Crystal & Space group & System & Functional & Remark & Result \\
\hline
tetragonal AgGaTe$_{2}$ & I-42d & substitutional Pb impurity at the Ag site, 1 in 8 & DFT (r2SCAN) & - & lattice constant a 6.446 Å; lattice constant c 12.25 Å; mean distance from the doped site to its 4 nearest neighbours 3.096 Å; change in volume per atom 3.749 % \\
orthorhombic HfZr$_{3}$S$_{8}$ & C222 & - & DFT-LDA & - & energy of formation -1.61 eV per atom \\
orthorhombic TiMo$_{4}$ & Fmmm & (010) slab, 9.0 Å film & PET-OMAD-S (machine-learned potential) & - & surface energy 2.72 J/m² \\
trigonal In$_{2}$GaS$_{4}$ & P3m1 & - & r²SCAN+D4 & - & density of states within about 0.2 eV of the Fermi level 0.421 states/eV per atom \\
rhombohedral BiSbI$_{6}$ & R3 & - & PBE+D3(BJ) & - & volume 41.3 Å³ per atom \\
monoclinic Al$_{4}$P$_{2}$AsSb & Cm & (010) slab, 10.1 Å film & r²SCAN+rVV10 & doubtful: it includes the strain energy of another functional's geometry & surface energy 0.90 J/m² \\
fcc Cu & - & - & DFT-LDA & - & density of states within about 0.2 eV of the Fermi level 0.287 states/eV per atom; mean Fermi velocity 11.19 10⁵ m/s \\
hexagonal MgZnSe$_{2}$ & P6$_{3}$mc & - & DFT (PBE) & - & energy of formation -0.97 eV per atom \\
hexagonal TiMoN$_{2}$ & P-6m2 & (11-20) slab, 4.3 Å film & r²SCAN+rVV10 & - & density of states within about 0.2 eV of the Fermi level 0.652 states/eV per atom \\
monoclinic PtSeTe & Cm & (010) slab, 5.9 Å film & rev-vdW-DF2 & doubtful: it includes the strain energy of another functional's geometry & surface energy 0.93 J/m² \\
BaMg2Bi2 & P-3m1 & K substituting for Ba, 1 in 6 & DFT (PBE) & doubtful & substitution energy 1.55 eV \\
rock-salt HfN & Fm-3m & (001) slab, 6.7 Å film & DFT (r2SCAN) & - & surface energy 1.64 J/m² \\